DFT results

crystal & case & functional & remark & result \\
\hline
amorphous SiO2 with 4.1 OH per nm² & reaction [C5H9O2]* + HfCl4 → Cl* + [C5H9O2]HfCl3 at a full inhibitor layer of pivalic acid (bound by tBuCOOH + OH* → C5H9O2* + H2O; 2.8 per nm²), 1.45 nm² cell, gas at 10 Pa & transition-state theory on HSE06-D3(BJ)//r2SCAN+rVV10 & not checked against measurements; a higher saddle may lie on the way; one patch of a glass that a learned potential made; the slab has a lower form; with estimated vibrations & log10 of the net rate per site in s⁻¹, ignoring competing reactions (150 °C) -2.0; log10 of the net rate per site in s⁻¹, ignoring competing reactions (250 °C) -1.5; log10 of the net rate per site in s⁻¹, ignoring competing reactions (350 °C) -1.4 \\
amorphous Si$_{3}$N$_{4}$, surface groups: 4.3 NH$_{2}$/nm² + 4.3 NH/nm² & reaction N-H* + MoCl5 → N-MoCl4* + HCl at a full inhibitor layer of octylphosphonic acid (bound by OctPO3H2 + NH2* → PC8H18O3* + NH3; 4.3 per nm²), 1.16 nm² cell, gas at 10 Pa & transition-state theory on optB88-vdW//r2SCAN+rVV10 & not checked against measurements; from a constrained structure, not a true saddle; its edge-sharing tetrahedra may be unusually reactive; one patch of a glass that a learned potential made; other bonds change too; the final products' energy is unknown; the slab has a lower form; with estimated vibrations & log10 of the net rate per site in s⁻¹, ignoring competing reactions (250 °C) -45.3; log10 of the net rate per site in s⁻¹, ignoring competing reactions (400 °C) -35.7; log10 of the net rate per site in s⁻¹, ignoring competing reactions (550 °C) -29.5 \\
bare Ru(0001) & reaction TiCl4 → TiCl3* + Cl* at a full inhibitor layer of aniline (bound by aniline → C6H6N* + ½ H2; 1.9 per nm²), 1.57 nm² cell, gas at 10 Pa & transition-state theory on optB88-vdW//r2SCAN+rVV10 & not checked against measurements; the product can fall back, so it assumes a further step that takes 1 s; with estimated vibrations & log10 of the net rate per site in s⁻¹, ignoring competing reactions (150 °C) 1.1; log10 of the net rate per site in s⁻¹, ignoring competing reactions (250 °C) 1.1; log10 of the net rate per site in s⁻¹, ignoring competing reactions (350 °C) 1.1 \\
amorphous HfO2 with 6.7 OH per nm² & reaction O-[C4H12NSi]* + HfCp2Me2 → O-Hf(C5H5)2Me* + [C4H12NSi]Me (HfCp2Me2 = bis(cyclopentadienyl)dimethylhafnium) at a full inhibitor layer of bis(dimethylamino)dimethylsilane (bound by SiMe2(NMe2)2 + H* → SiC4H12N* + C2H7N; 1.7 per nm²), less one molecule per cell,, 1.19 nm² cell, gas at 10 Pa & transition-state theory on rev-vdW-DF2//r2SCAN+rVV10 & not checked against measurements; an unconfirmed saddle; one patch of a glass that a learned potential made; other bonds change too; with estimated vibrations & log10 of the net rate per site in s⁻¹, ignoring competing reactions (150 °C) -24.2; log10 of the net rate per site in s⁻¹, ignoring competing reactions (250 °C) -20.2; log10 of the net rate per site in s⁻¹, ignoring competing reactions (350 °C) -17.4 \\